r²SCAN predicts that Ag<sub>7</sub>Al<sub>7</sub>TcHF<sub>32</sub> (P1) has a bulk modulus of 52 GPa.
r²SCAN gives alpha-Co<sub>2</sub>Si a bulk modulus of 237 GPa.
r²SCAN gives GaAlP<sub>2</sub> (P-4m2) a bulk modulus of 89 GPa.
r²SCAN gives Si<sub>3</sub>As<sub>4</sub>O<sub>12</sub> (I-43d) a bulk modulus of 24 GPa.
r²SCAN gives ZnAl<sub>2</sub>S<sub>4</sub> (Fd-3m) a bulk modulus of 95 GPa.
r²SCAN gives Lu<sub>6</sub>WO<sub>12</sub> (R-3) a bulk modulus of 165 GPa.
r2SCAN+rVV10 gives CsBeAlTe3 (C2/c) a bulk modulus of 29 GPa.
r2SCAN+rVV10 predicts that Cs<sub>4</sub>SnS<sub>4</sub> (P-43n) has a bulk modulus of 21 GPa.
r²SCAN gives Zr<sub>3</sub>SnC (Pm-3m) a bulk modulus of 140 GPa.
r²SCAN gives Zr<sub>3</sub>Ti<sub>2</sub>Ge<sub>3</sub> (P6<sub>3</sub>/mcm) a bulk modulus of 134 GPa.
r²SCAN gives ZrTeO<sub>5</sub> (C2/c) a bulk modulus of 204 GPa.
r²SCAN gives Fe<sub>6</sub>Al<sub>2</sub>C (Fm-3m) a bulk modulus of 159 GPa.
r²SCAN predicts that ZnHfN2 (P3m1) has a bulk modulus of 200 GPa.
r²SCAN predicts that Sc<sub>2</sub>IrO<sub>6</sub> (P4<sub>2</sub>/mnm) has a bulk modulus of 195 GPa.
r²SCAN predicts that YHfPt<sub>6</sub> (R-3m) has a bulk modulus of 215 GPa.
r²SCAN predicts that ScZr<sub>5</sub>C<sub>6</sub> (C2/m) has a bulk modulus of 217 GPa.
r²SCAN gives Li<sub>3</sub>Ag<sub>2</sub>AuGa<sub>6</sub>O<sub>12</sub> (P-31m) a bulk modulus of 149 GPa.
r²SCAN gives Lu<sub>7</sub>HfW<sub>11</sub>SbO<sub>48</sub> (P1) a bulk modulus of 32 GPa.
r²SCAN predicts that Mn<sub>2</sub>FeRh<sub>3</sub>Sb<sub>2</sub> (P-4m2) has a bulk modulus of 181 GPa.
r2SCAN+rVV10 gives CsGaTe<sub>2</sub> (I-42d) a bulk modulus of 22 GPa.
r²SCAN predicts that Ru3Nb5O16 (P1) has a bulk modulus of 205 GPa.
r2SCAN+rVV10 predicts that NaBeAlTe<sub>3</sub> (Cc) has a bulk modulus of 38 GPa.
r²SCAN predicts that HfTiB4 (P6/mmm) has a bulk modulus of 257 GPa.
r²SCAN predicts that NiIr<sub>4</sub> (I4/m) has a bulk modulus of 338 GPa.